{"formula": "monoclinic HfO2", "case": "oxygen vacancy defect (Vac_O), on the O site with 3 Hf neighbours at a mean 2.08 Å, net spin 1 μB at charge +1 and 0 μB at charge 0, in a metastable form at charge 0", "xc": "r2SCAN", "mass-weighted displacement ΔQ between the charge states (+1/0) [amu^½ Å]": 3.34, "largest displacement of an atom between the charge states (+1/0) [Å]": 0.17}
{"formula": "beta-Si3N4", "sg": "P63/m", "case": "P on Si's site next to interstitial H, net spin 0 μB at charge +2 and 1 μB at charge +1, in a metastable form at charge +2", "xc": "DD-r²SCAN", "remark": "it has rearranged away from the named sites; one charge is never the lowest (negative U); the pair isn't bound at some charges", "mass-weighted displacement ΔQ between the charge states (+2/+1) [amu^½ Å]": 1.89, "largest displacement of an atom between the charge states (+2/+1) [Å]": 1.17}
{"formula": "α-Al2O3", "sg": "R-3c", "case": "S on O's site, net spin 1 μB at charge +3 and 0 μB at charge +2, in a metastable form at charge +3", "xc": "HISS", "remark": "one charge is never the lowest (negative U)", "mass-weighted displacement ΔQ between the charge states (+3/+2) [amu^½ Å]": 2.65, "largest displacement of an atom between the charge states (+3/+2) [Å]": 0.35}
{"formula": "diamond cubic Si", "sg": "Fd-3m", "case": "Te on Si's site next to a vacancy of Si, net spin 2 μB at charge 0 and 1 μB at charge -1", "xc": "HISS", "remark": "the spin is unsure", "mass-weighted displacement ΔQ between the charge states (0/-1) [amu^½ Å]": 2.29, "largest displacement of an atom between the charge states (0/-1) [Å]": 0.15}
{"formula": "4H-SiC", "case": "carbon vacancy defect (Vac_C), on the quasi-cubic site of C, net spin 1 μB at charge +1 and 0 μB at charge 0, in a metastable form at charge 0", "xc": "HSE06", "mass-weighted displacement ΔQ between the charge states (+1/0) [amu^½ Å]": 1.80, "largest displacement of an atom between the charge states (+1/0) [Å]": 0.16}
{"formula": "α-quartz SiO2", "sg": "#154", "case": "arsenic on the oxygen site (As_O), net spin 0 μB at charge +3 and 1 μB at charge +2", "xc": "HISS", "remark": "it has rearranged away from the named sites; an unsure charge correction; a lower state was found", "mass-weighted displacement ΔQ between the charge states (+3/+2) [amu^½ Å]": 6.40, "largest displacement of an atom between the charge states (+3/+2) [Å]": 0.61}
{"formula": "wurtzite GaN", "sg": "#186", "case": "tungsten interstitial (W_i), net spin 1 μB at charge +3 and 2 μB at charge +2, in a metastable form at charge +3", "xc": "HISS", "mass-weighted displacement ΔQ between the charge states (+3/+2) [amu^½ Å]": 1.90, "largest displacement of an atom between the charge states (+3/+2) [Å]": 0.10}
{"formula": "zinc-blende SiGe", "sg": "#216", "case": "rhenium on the silicon site (Re_Si), an ordered alloy, net spin 1 μB at charge 0 and 0 μB at charge -1", "xc": "HISS", "mass-weighted displacement ΔQ between the charge states (0/-1) [amu^½ Å]": 0.75, "largest displacement of an atom between the charge states (0/-1) [Å]": 0.03}